First-principles data

1. C2MoTiW (R3m, rhombohedral): r2SCAN unit-cell parameter a 3.024 Å, cell length c 22.13 Å, ρ 9.999 g/cc, average distance from each atom to its closest neighbor 2.119 Å
2. HfNb2O9Pb3 (Cmmm, orthorhombic): PBE unit-cell parameter a 5.808 Å, unit cell dimension b 17.43 Å, cell length c 4.106 Å, ρ 9.029 g/cc, average distance from each atom to its closest neighbor 2.207 Å, shortest Nb nearest-neighbour distance 2.020 Å
3. CrGe2Si2W (Amm2, orthorhombic), -2% biaxial strain in the (100) plane: PBE unit-cell parameter a 4.604 Å, unit cell dimension b 4.482 Å, cell length c 7.801 Å, ρ 9.020 g/cc, average distance from each atom to its closest neighbor 2.551 Å, shortest W nearest-neighbour distance 2.559 Å
4. ScMnNi2P2 (Pmn21), +3% biaxial strain in the (001) plane: PBEsol unit-cell parameter a 3.721 Å, unit cell dimension b 6.176 Å, cell length c 6.748 Å, ρ 5.981 g/cc, average distance from each atom to its closest neighbor 2.350 Å, shortest Sc nearest-neighbour distance 2.552 Å